Computed values

r2SCAN+rVV10 gives a single W adatom on Cu(111) with In in a quarter of its top layer (remark: functionals disagree on its spin; the added element's arrangement is assumed) a shortest distance to an Cu atom at the transition state of the lowest-barrier hop of 2.33 Å, a transition-state height above the clean surface's topmost atom, for the lowest-barrier hop of 1.21 Å, a net Bader charge at the saddle point of the lowest-energy hopping path of 0.18 e and a Hirshfeld spin moment (absolute value) of the diffusing adatom at the top of the lowest hopping barrier of 3.22 μB.